{"formula": "CuAl2", "sg": "I4/mcm", "case": "Cl-O pair (Cl off-centre on a vacant Al site and interstitial O), θ phase structure, 96-site supercell", "xc": "r2SCAN", "Cl–O interatomic distance (most energetically favourable geometry identified) [Å]": 2.93}